Formula, Symmetry, Case, Theory, Remark, Result
In-Zn-O in the amorphous phase (In:Zn at. ratio 1:1), -, "O atom (bonded to 2 In and 2 Zn; 2.33 Å from the defect) at interstitial H (charge +1; as a hydroxyl; nearest metals Zn at 2.5 Å, In at 2.6 Å, In at 2.6 Å, Zn at 2.6 Å and Zn at 2.9 Å)", r²SCAN, "not checked against measurements; a learned potential made the glass; includes a lasting rearrangement of the glass; without the cell's charged background, about 0.2 eV higher per unit of positive charge; with the core hole its sign may differ", initial-state O 1s binding-energy shift (relative to its element's mean in the defect-free film) -0.07 eV; initial-state O 1s binding-energy shift (relative to the same atom without the defect) 0.04 eV
an isolated pair of neutral S and Lu atoms, -, "lowest electronic state found, relative to the separate atoms", scalar-relativistic PBE0, not checked against measurements, interaction energy (0.25 Å apart) 10553.3 eV; interaction energy (0.3 Å apart) 6694.7 eV; interaction energy (0.35 Å apart) 4469.4 eV; interaction energy (0.4 Å apart) 3099.5 eV; interaction energy (0.45 Å apart) 2198.1 eV; interaction energy (0.5 Å apart) 1578.2 eV
HfZrO4, Pc, "vacancy of O next to interstitial H, polar orthorhombic phase, Hf and Zr in alternate (001) planes, charge -1, on the O site with 2 Hf at 2.13 to 2.25 Å and 2 Zr at 2.13 to 2.26 Å", r²SCAN, -, Bader charge of O (one atom 3.6 Å from the defect's centre) -1.33 e; Bader charge of O (one atom 3.7 Å from the defect's centre) -1.34 e; Bader charge of Zr (one atom 3.7 Å from the defect's centre) 2.66 e; Bader charge of O (one atom 4.2 Å from the defect's centre) -1.33 e
"dried amorphous SiO2, with strained, exposed Si and 1.4 free OH per nm²", -, "C atom (in C2H4; bonded to 2 H and C, and to Si of the surface) of reacted C2H4 (inserted into a surface Si-O bond), coverage 0.69 per nm²", HSE06 ΔSCF on r²SCAN+rVV10 geometries, "its lab check passed, but had no case like this; one small patch, and a learned potential made the glass; the surface is metastable, as it has a lower form; other products may be lower", "core-level C 1s binding energy (from the vacuum level of the adsorbate-free surface, calibrated to one measured line) 290.46 eV"
Ta (elemental tantalum), "P42/mnm, No. 136", Co diffusing interstitially, r²SCAN, this method missed its lab check, energy of the highest saddle above the substitutional guest 2.68 eV
"vacancy-compensated Gd-doped Pca2₁ ZrO2, Gd on 6.25% of cation sites and vacancies on 1.56% of O sites", -, "(001)-oriented film at -3% epitaxial strain, biaxial, one Zr30Gd2O63 special quasirandom structure, uniform switching in which polar layers become spacers and vice versa", GGA-PBEsol, not checked against measurements, "switching barrier 26.2 meV per formula unit; energy of the reversed state relative to the start, with the dopants left in place 17.3 meV per formula unit; spontaneous polarization (half the charge switched along c) 54.6 μC/cm²"
TaC (tantalum(IV) carbide), "Fm-3m, No. 225", Ge-for-C substitution, r²SCAN, not checked against measurements, solution energy (against bulk Ge and diamond) 4.60 eV
"CH3F adsorbed on Si(100)-(2×1), with one H on each dimer atom", -, "coverage 0.85 per nm², intact", HSE06-D3//r²SCAN+rVV10, not checked against measurements, adsorption energy (negative if bound) -0.21 eV